Relaxed structures from a DFT study of Cu on Ga's site at the threading edge (a-type) dislocation in GaN (P63mc)

They can include metastable forms and reference structures, such as a clean host or a free molecule. Learned potentials proposed many of the starting structures, and made any amorphous part.

The defect in the dipole's cell (CuGa339N340, charge -1, net moment 1 μB), relaxed in r2SCAN:
680
Lattice="27.1075 0 -0.0001 1.6682 27.6389 -0.0003 0 0 10.3674" pbc="T T T"
Ga 9.306 0.669 -0.001
Ga 7.625 3.456 -0.001
Ga 18.028 8.424 0
Ga 21.16 8.376 -0.001
Ga 24.298 8.419 -0.001
Ga 14.939 8.56 0
Ga 19.626 11.164 0
Ga 22.702 11.155 0
Ga 16.587 11.305 0
Ga 25.754 11.28 -0.001
Ga 21.165 13.896 -0.001
Ga 13.776 17.247 0
Ga 7.619 17.428 -0.001
Ga 10.718 17.384 0
Ga 23.77 19.712 0.002
Ga 15.486 19.971 0
Ga 12.362 20.106 -0.001
Ga 21.097 22.292 0.01
Ga 24.686 22.51 0.02
Ga 19.43 25.136 0
Cu 21.173 19.223 0.307
N 18.026 8.432 1.949
N 21.159 8.379 1.948
N 24.299 8.422 1.948
N 14.934 8.576 1.948
N 27.407 8.563 1.946
N 3.323 8.789 1.938
N 11.918 8.79 1.939
N 6.141 9.19 1.89
N 9.103 9.186 1.891
N 19.631 11.177 1.94
N 22.698 11.165 1.94
N 16.597 11.325 1.942
N 25.747 11.291 1.94
N 1.633 11.525 1.939
N 13.606 11.543 1.94
N 4.567 11.824 1.924
N 10.675 11.828 1.925
N 7.623 11.944 1.92
N 21.166 13.912 1.929
N 24.188 14.002 1.93
N 18.166 14.063 1.934
N 15.19 14.304 1.94
N 27.159 14.267 1.938
N 3.028 14.518 1.935
N 12.213 14.533 1.937
N 6.078 14.659 1.934
N 9.166 14.663 1.934
N 22.656 16.663 1.903
N 19.721 16.777 1.92
N 25.581 16.997 1.936
N 16.776 17.058 1.936
N 1.464 17.236 1.938
N 13.777 17.264 1.941
N 4.52 17.381 1.94
N 7.621 17.434 1.941
N 10.721 17.394 1.942
N 23.919 19.703 1.92
N 18.476 19.792 1.925
N 26.898 19.94 1.93
N 15.451 19.983 1.94
N 2.883 20.081 1.94
N 12.35 20.11 1.945
N 6.034 20.163 1.945
N 9.2 20.173 1.946
N 19.472 0.175 1.965
N 22.825 0.2 1.962
N 16.11 0.271 1.965
N 26.222 0.335 1.961
N 2.526 0.51 1.963
N 12.71 0.461 1.966
N 9.306 0.649 1.97
N 5.932 0.667 1.969
N 17.833 2.923 1.961
N 21.147 2.89 1.96
N 24.476 2.942 1.96
N 14.489 3.044 1.964
N 0.742 3.076 1.962
N 11.087 3.244 1.969
N 4.16 3.265 1.967
N 7.625 3.447 1.982
N 19.524 5.627 1.957
N 22.784 5.628 1.956
N 16.26 5.705 1.959
N 26.065 5.709 1.958
N 2.282 5.868 1.962
N 12.957 5.861 1.964
N 5.697 6.141 1.974
N 9.553 6.133 1.975
N 21.032 22.361 1.972
N 24.705 22.469 1.958
N 17.543 22.557 1.962
N 28.105 22.684 1.95
N 4.321 22.825 1.952
N 14.181 22.754 1.956
N 7.609 22.889 1.954
N 10.887 22.865 1.956
N 19.416 25.133 1.97
N 22.824 25.081 1.967
N 26.259 25.236 1.96
N 15.998 25.328 1.964
N 2.561 25.415 1.957
N 12.615 25.514 1.963
N 5.934 25.557 1.96
N 9.273 25.596 1.962
N 21.299 19.675 2.139
Ga 19.484 2.021 2.59
Ga 22.819 2.043 2.589
Ga 16.139 2.116 2.591
Ga 26.187 2.17 2.591
Ga 2.485 2.348 2.593
Ga 12.752 2.304 2.594
Ga 5.918 2.526 2.597
Ga 9.327 2.51 2.597
Ga 21.153 4.729 2.591
Ga 17.875 4.764 2.591
Ga 24.441 4.78 2.59
Ga 0.655 4.909 2.591
Ga 14.573 4.884 2.591
Ga 4.048 5.102 2.596
Ga 11.197 5.085 2.596
Ga 7.629 5.313 2.635
Ga 16.432 7.544 2.594
Ga 19.577 7.466 2.593
Ga 22.742 7.467 2.593
Ga 25.899 7.545 2.593
Ga 1.903 7.691 2.594
Ga 13.336 7.688 2.594
Ga 4.917 7.904 2.594
Ga 10.326 7.899 2.595
Ga 21.162 10.213 2.593
Ga 18.073 10.269 2.594
Ga 24.258 10.258 2.593
Ga 15.032 10.421 2.593
Ga 27.315 10.403 2.592
Ga 3.203 10.631 2.588
Ga 12.041 10.635 2.589
Ga 6.121 10.981 2.588
Ga 9.123 10.979 2.588
Ga 19.629 13.002 2.591
Ga 22.7 12.989 2.59
Ga 25.743 13.124 2.589
Ga 16.611 13.166 2.589
Ga 1.615 13.371 2.587
Ga 13.631 13.392 2.588
Ga 4.587 13.638 2.59
Ga 10.658 13.643 2.591
Ga 7.623 13.745 2.59
Ga 21.162 15.719 2.582
Ga 24.204 15.818 2.582
Ga 18.17 15.897 2.58
Ga 27.145 16.113 2.586
Ga 15.215 16.153 2.587
Ga 3.028 16.348 2.589
Ga 12.216 16.364 2.59
Ga 6.081 16.48 2.59
Ga 9.162 16.484 2.591
Ga 22.645 18.437 2.578
Ga 19.812 18.597 2.587
Ga 25.473 18.848 2.579
Ga 16.905 18.906 2.579
Ga 1.37 19.074 2.583
Ga 13.867 19.102 2.588
Ga 4.475 19.212 2.586
Ga 10.76 19.225 2.589
Ga 7.618 19.264 2.588
Ga 22.742 21.237 2.575
Ga 19.205 21.53 2.57
Ga 26.445 21.739 2.56
Ga 15.803 21.793 2.578
Ga 2.691 21.904 2.578
Ga 12.504 21.938 2.584
Ga 5.978 21.993 2.584
Ga 9.24 22.005 2.586
Ga 21.114 24.197 2.58
Ga 24.572 24.277 2.572
Ga 17.664 24.386 2.583
Ga 28 24.507 2.578
Ga 14.267 24.587 2.586
Ga 4.274 24.657 2.584
Ga 7.609 24.726 2.587
Ga 10.926 24.703 2.588
Ga 22.821 26.935 2.585
Ga 19.444 26.983 2.588
Ga 26.216 27.067 2.587
Ga 2.521 27.247 2.588
Ga 16.043 27.168 2.59
Ga 5.922 27.4 2.59
Ga 9.283 27.444 2.591
Ga 12.643 27.359 2.591
Ga 7.62 8.461 2.719
N 21.154 4.746 4.549
N 17.877 4.78 4.55
N 24.439 4.8 4.548
N 16.439 7.538 4.539
N 19.579 7.466 4.54
N 22.741 7.468 4.54
N 25.893 7.543 4.538
N 1.886 7.68 4.533
N 13.354 7.673 4.535
N 4.883 7.878 4.523
N 10.361 7.871 4.525
N 7.62 8.164 4.511
N 21.161 10.201 4.535
N 24.264 10.245 4.534
N 18.066 10.252 4.535
N 15.021 10.396 4.534
N 27.325 10.383 4.533
N 3.213 10.61 4.529
N 12.03 10.612 4.53
N 6.137 10.937 4.506
N 9.108 10.934 4.508
N 19.619 12.979 4.527
N 22.707 12.968 4.527
N 16.585 13.13 4.528
N 25.764 13.098 4.527
N 1.633 13.347 4.531
N 13.611 13.365 4.532
N 4.604 13.613 4.523
N 10.641 13.617 4.524
N 7.623 13.723 4.52
N 21.162 15.685 4.51
N 18.125 15.837 4.513
N 24.227 15.782 4.513
N 15.195 16.124 4.532
N 27.157 16.089 4.529
N 3.04 16.328 4.53
N 12.201 16.343 4.532
N 6.086 16.465 4.53
N 9.156 16.469 4.531
N 22.679 18.386 4.494
N 19.694 18.473 4.495
N 25.467 18.823 4.523
N 16.881 18.878 4.524
N 1.372 19.057 4.532
N 13.856 19.086 4.537
N 4.477 19.205 4.536
N 10.755 19.218 4.538
N 7.618 19.259 4.538
N 26.465 21.747 4.542
N 2.693 21.916 4.544
N 12.504 21.947 4.548
N 5.979 22.005 4.545
N 9.241 22.015 4.546
N 24.577 24.348 4.547
N 28.006 24.544 4.545
N 4.278 24.685 4.549
N 19.483 2.046 4.554
N 16.138 2.141 4.556
N 22.821 2.071 4.553
N 26.19 2.203 4.552
N 12.748 2.335 4.559
N 2.487 2.383 4.557
N 9.324 2.534 4.568
N 5.92 2.551 4.567
N 0.651 4.932 4.55
N 14.578 4.901 4.552
N 4.044 5.128 4.56
N 11.201 5.109 4.561
N 7.628 5.325 4.594
N 22.989 21.443 4.559
N 19.192 21.542 4.562
N 15.801 21.802 4.551
N 21.117 24.198 4.566
N 17.661 24.42 4.555
N 14.263 24.614 4.553
N 7.611 24.748 4.551
N 10.925 24.724 4.552
N 19.443 27.006 4.559
N 22.819 26.967 4.557
N 26.221 27.107 4.552
N 16.037 27.201 4.557
N 2.526 27.285 4.552
N 5.927 27.43 4.556
N 12.638 27.388 4.558
N 9.283 27.469 4.558
Ga 19.473 0.193 5.181
Ga 22.827 0.222 5.18
Ga 16.111 0.291 5.182
Ga 26.221 0.364 5.18
Ga 2.526 0.541 5.181
Ga 12.71 0.488 5.183
Ga 5.932 0.688 5.182
Ga 9.306 0.669 5.183
Ga 17.834 2.941 5.181
Ga 21.148 2.907 5.181
Ga 24.476 2.964 5.18
Ga 0.74 3.103 5.18
Ga 14.49 3.066 5.181
Ga 4.159 3.297 5.181
Ga 11.087 3.273 5.181
Ga 7.625 3.456 5.183
Ga 19.527 5.635 5.18
Ga 22.783 5.638 5.18
Ga 16.266 5.711 5.179
Ga 26.059 5.72 5.178
Ga 2.274 5.88 5.173
Ga 12.965 5.868 5.174
Ga 5.698 6.168 5.171
Ga 9.552 6.157 5.171
Ga 18.028 8.424 5.183
Ga 21.16 8.375 5.183
Ga 24.298 8.418 5.183
Ga 14.938 8.559 5.183
Ga 27.402 8.551 5.183
Ga 3.314 8.768 5.181
Ga 11.928 8.767 5.182
Ga 6.172 9.134 5.16
Ga 9.071 9.128 5.161
Ga 19.626 11.164 5.185
Ga 22.702 11.154 5.184
Ga 16.585 11.302 5.183
Ga 25.756 11.276 5.183
Ga 1.642 11.506 5.18
Ga 13.597 11.52 5.18
Ga 4.586 11.797 5.176
Ga 10.655 11.799 5.177
Ga 7.623 11.921 5.175
Ga 21.165 13.894 5.183
Ga 18.143 14.027 5.182
Ga 24.203 13.982 5.184
Ga 15.175 14.28 5.18
Ga 27.172 14.25 5.179
Ga 3.043 14.499 5.18
Ga 12.197 14.511 5.182
Ga 6.084 14.646 5.181
Ga 9.159 14.649 5.181
Ga 22.674 16.623 5.195
Ga 19.681 16.684 5.184
Ga 16.767 17.036 5.178
Ga 25.58 16.988 5.177
Ga 1.465 17.221 5.181
Ga 13.77 17.247 5.183
Ga 4.521 17.373 5.182
Ga 7.619 17.428 5.183
Ga 10.716 17.384 5.184
Ga 23.867 19.699 5.191
Ga 18.48 19.764 5.189
Ga 26.867 19.932 5.179
Ga 15.461 19.971 5.183
Ga 2.869 20.081 5.18
Ga 12.354 20.107 5.183
Ga 6.029 20.166 5.181
Ga 9.2 20.176 5.183
Ga 21.101 22.321 5.229
Ga 24.666 22.497 5.15
Ga 17.562 22.574 5.182
Ga 28.085 22.706 5.171
Ga 4.313 22.844 5.177
Ga 14.191 22.769 5.18
Ga 7.608 22.905 5.18
Ga 10.89 22.88 5.181
Ga 19.427 25.139 5.184
Ga 22.827 25.099 5.18
Ga 26.251 25.258 5.175
Ga 2.555 25.443 5.178
Ga 16.003 25.352 5.182
Ga 12.617 25.536 5.182
Ga 5.933 25.58 5.18
Ga 9.274 25.616 5.182
Ga 21.208 19.188 5.274
N 19.472 0.174 7.148
N 22.826 0.199 7.146
N 16.112 0.268 7.149
N 26.222 0.334 7.144
N 2.526 0.51 7.146
N 12.711 0.46 7.15
N 17.833 2.923 7.145
N 21.147 2.889 7.144
N 24.476 2.942 7.144
N 14.489 3.043 7.148
N 0.742 3.075 7.145
N 19.524 5.627 7.14
N 22.784 5.628 7.14
N 16.26 5.704 7.143
N 26.065 5.709 7.142
N 2.282 5.868 7.146
N 12.957 5.859 7.148
N 18.026 8.431 7.132
N 21.16 8.379 7.132
N 24.299 8.423 7.131
N 14.933 8.574 7.131
N 27.406 8.564 7.13
N 3.323 8.789 7.122
N 11.918 8.789 7.123
N 6.141 9.19 7.074
N 9.102 9.185 7.075
N 19.631 11.176 7.124
N 22.699 11.166 7.123
N 16.594 11.32 7.126
N 25.746 11.294 7.124
N 1.632 11.527 7.123
N 13.605 11.542 7.124
N 4.567 11.824 7.108
N 10.674 11.827 7.109
N 7.622 11.944 7.104
N 21.166 13.914 7.111
N 18.157 14.05 7.117
N 24.185 14.009 7.116
N 15.188 14.301 7.124
N 27.157 14.27 7.122
N 3.027 14.518 7.119
N 12.211 14.532 7.12
N 6.077 14.659 7.117
N 9.165 14.663 7.118
N 19.697 16.734 7.097
N 22.652 16.685 7.103
N 25.574 17.005 7.116
N 16.771 17.055 7.121
N 1.46 17.236 7.122
N 13.774 17.264 7.125
N 4.518 17.381 7.124
N 7.619 17.434 7.125
N 10.719 17.394 7.125
N 21.198 19.513 7.06
N 23.904 19.739 7.115
N 18.443 19.795 7.114
N 26.886 19.937 7.119
N 15.442 19.982 7.125
N 2.878 20.08 7.125
N 12.345 20.11 7.13
N 6.032 20.163 7.129
N 9.198 20.174 7.131
N 24.695 22.487 7.123
N 17.549 22.556 7.144
N 28.102 22.686 7.131
N 4.32 22.825 7.136
N 14.183 22.753 7.14
N 7.609 22.889 7.138
N 10.886 22.866 7.139
N 26.26 25.235 7.14
N 16 25.327 7.147
N 2.56 25.415 7.14
N 12.616 25.514 7.146
N 5.934 25.557 7.143
N 9.273 25.596 7.146
N 9.306 0.649 7.154
N 5.932 0.667 7.153
N 11.087 3.243 7.153
N 4.16 3.265 7.151
N 7.626 3.447 7.165
N 5.697 6.141 7.158
N 9.553 6.133 7.159
N 21.098 22.329 7.184
N 19.423 25.124 7.154
N 22.828 25.083 7.15
Ga 19.483 2.021 7.774
Ga 22.819 2.043 7.773
Ga 16.14 2.114 7.775
Ga 26.188 2.17 7.774
Ga 2.485 2.348 7.777
Ga 12.752 2.304 7.778
Ga 5.918 2.526 7.781
Ga 9.327 2.509 7.781
Ga 21.153 4.729 7.775
Ga 17.875 4.764 7.775
Ga 24.441 4.78 7.774
Ga 0.655 4.909 7.775
Ga 14.573 4.883 7.775
Ga 4.048 5.102 7.78
Ga 11.197 5.084 7.78
Ga 7.629 5.313 7.819
Ga 16.431 7.543 7.778
Ga 19.577 7.466 7.777
Ga 22.742 7.467 7.776
Ga 25.899 7.546 7.777
Ga 1.903 7.691 7.778
Ga 13.335 7.687 7.778
Ga 4.917 7.904 7.778
Ga 10.326 7.899 7.778
Ga 21.162 10.213 7.777
Ga 18.073 10.268 7.778
Ga 24.257 10.259 7.777
Ga 15.03 10.418 7.777
Ga 27.314 10.404 7.776
Ga 3.202 10.631 7.772
Ga 12.04 10.635 7.773
Ga 6.121 10.981 7.772
Ga 9.123 10.979 7.772
Ga 19.629 13.002 7.774
Ga 22.699 12.991 7.774
Ga 25.74 13.128 7.774
Ga 16.605 13.158 7.775
Ga 1.613 13.373 7.771
Ga 13.629 13.39 7.772
Ga 4.586 13.638 7.774
Ga 10.656 13.642 7.774
Ga 7.622 13.745 7.774
Ga 21.161 15.722 7.773
Ga 24.195 15.831 7.775
Ga 18.155 15.878 7.775
Ga 27.138 16.117 7.77
Ga 15.21 16.151 7.772
Ga 3.025 16.348 7.773
Ga 12.214 16.363 7.775
Ga 6.079 16.48 7.774
Ga 9.161 16.484 7.775
Ga 22.592 18.499 7.766
Ga 19.763 18.558 7.758
Ga 25.455 18.848 7.777
Ga 16.888 18.902 7.779
Ga 1.364 19.073 7.771
Ga 13.86 19.102 7.774
Ga 4.472 19.212 7.771
Ga 10.757 19.225 7.773
Ga 7.616 19.263 7.772
Ga 23.041 21.434 7.761
Ga 19.21 21.517 7.756
Ga 26.465 21.737 7.752
Ga 15.805 21.791 7.762
Ga 2.692 21.904 7.763
Ga 12.504 21.938 7.768
Ga 5.977 21.993 7.768
Ga 9.24 22.005 7.77
Ga 21.121 24.187 7.773
Ga 24.581 24.309 7.764
Ga 17.666 24.384 7.77
Ga 28.003 24.509 7.766
Ga 14.268 24.586 7.771
Ga 4.274 24.658 7.769
Ga 7.609 24.726 7.771
Ga 10.926 24.703 7.772
Ga 22.819 26.937 7.771
Ga 19.447 26.978 7.772
Ga 26.218 27.069 7.771
Ga 2.521 27.247 7.772
Ga 16.043 27.167 7.774
Ga 5.922 27.4 7.774
Ga 9.283 27.444 7.775
Ga 12.644 27.359 7.775
Ga 7.62 8.461 7.903
N 19.768 18.483 9.646
N 19.483 2.046 9.738
N 16.138 2.141 9.739
N 22.821 2.071 9.736
N 26.191 2.205 9.736
N 12.748 2.335 9.743
N 2.488 2.383 9.741
N 21.154 4.746 9.732
N 17.877 4.78 9.733
N 24.44 4.8 9.732
N 0.651 4.933 9.734
N 14.578 4.902 9.736
N 4.044 5.129 9.743
N 11.201 5.109 9.745
N 16.438 7.538 9.723
N 19.579 7.466 9.724
N 22.741 7.468 9.724
N 25.893 7.544 9.721
N 1.885 7.681 9.717
N 13.354 7.674 9.719
N 4.882 7.879 9.707
N 10.361 7.871 9.708
N 7.62 8.164 9.695
N 21.162 10.201 9.718
N 24.263 10.245 9.718
N 18.066 10.252 9.719
N 15.023 10.397 9.718
N 27.323 10.385 9.717
N 3.212 10.611 9.713
N 12.031 10.613 9.714
N 6.136 10.938 9.69
N 9.108 10.935 9.691
N 19.619 12.977 9.71
N 22.706 12.968 9.71
N 16.589 13.133 9.715
N 25.757 13.104 9.712
N 1.63 13.349 9.714
N 13.613 13.366 9.716
N 4.602 13.614 9.707
N 10.642 13.618 9.708
N 7.622 13.724 9.704
N 21.158 15.678 9.696
N 18.141 15.844 9.707
N 24.209 15.798 9.702
N 15.202 16.127 9.716
N 27.146 16.094 9.713
N 3.035 16.329 9.714
N 12.205 16.344 9.717
N 6.084 16.466 9.714
N 9.157 16.47 9.715
N 22.573 18.428 9.657
N 25.414 18.829 9.712
N 16.92 18.883 9.721
N 1.353 19.058 9.718
N 13.872 19.087 9.723
N 4.471 19.205 9.72
N 10.76 19.218 9.723
N 7.617 19.259 9.722
N 23.054 21.505 9.738
N 19.188 21.564 9.733
N 15.803 21.803 9.733
N 26.472 21.751 9.722
N 2.695 21.916 9.727
N 12.505 21.947 9.732
N 5.98 22.004 9.729
N 9.242 22.015 9.73
N 21.119 24.196 9.75
N 17.659 24.423 9.74
N 24.587 24.358 9.732
N 28.008 24.545 9.73
N 14.264 24.613 9.737
N 4.279 24.685 9.733
N 7.611 24.747 9.734
N 10.925 24.723 9.736
N 19.444 27.005 9.742
N 22.819 26.967 9.741
N 26.224 27.111 9.735
N 16.037 27.202 9.74
N 2.527 27.285 9.736
N 5.927 27.43 9.74
N 12.638 27.388 9.742
N 9.283 27.469 9.742
N 9.324 2.534 9.752
N 5.92 2.551 9.751
N 7.628 5.325 9.778
Ga 6.171 9.134 10.344
Ga 9.071 9.128 10.345
Ga 22.646 16.673 10.348
Ga 19.473 0.193 10.365
Ga 22.827 0.222 10.363
Ga 16.112 0.291 10.365
Ga 26.222 0.366 10.365
Ga 2.526 0.542 10.365
Ga 12.709 0.488 10.366
Ga 5.932 0.688 10.366
Ga 17.834 2.941 10.365
Ga 21.149 2.906 10.364
Ga 24.477 2.964 10.364
Ga 0.74 3.104 10.364
Ga 14.49 3.066 10.364
Ga 4.159 3.297 10.364
Ga 11.087 3.273 10.365
Ga 19.527 5.635 10.364
Ga 22.783 5.638 10.364
Ga 16.266 5.712 10.363
Ga 26.06 5.72 10.362
Ga 2.274 5.88 10.357
Ga 12.965 5.868 10.358
Ga 5.698 6.169 10.355
Ga 9.552 6.157 10.355
Ga 27.402 8.553 10.366
Ga 3.314 8.769 10.365
Ga 11.928 8.767 10.366
Ga 1.641 11.508 10.363
Ga 13.598 11.522 10.364
Ga 4.586 11.798 10.36
Ga 10.656 11.8 10.361
Ga 7.622 11.921 10.359
Ga 18.15 14.034 10.366
Ga 24.194 13.994 10.365
Ga 15.178 14.283 10.363
Ga 27.167 14.254 10.362
Ga 3.041 14.5 10.364
Ga 12.198 14.512 10.365
Ga 6.083 14.646 10.364
Ga 9.159 14.649 10.365
Ga 19.707 16.728 10.356
Ga 16.78 17.039 10.362
Ga 25.566 16.996 10.363
Ga 1.458 17.222 10.365
Ga 4.519 17.373 10.366
Ga 18.568 19.764 10.356
Ga 26.836 19.93 10.361
Ga 2.858 20.079 10.363
Ga 6.026 20.165 10.365
Ga 9.202 20.175 10.366
Ga 17.563 22.573 10.362
Ga 28.087 22.704 10.359
Ga 4.313 22.843 10.362
Ga 14.194 22.768 10.363
Ga 7.608 22.904 10.364
Ga 10.891 22.879 10.364
Ga 22.828 25.094 10.364
Ga 26.254 25.263 10.365
Ga 2.556 25.443 10.363
Ga 16.003 25.352 10.366
Ga 12.617 25.535 10.365
Ga 5.933 25.58 10.364
Ga 9.274 25.616 10.365
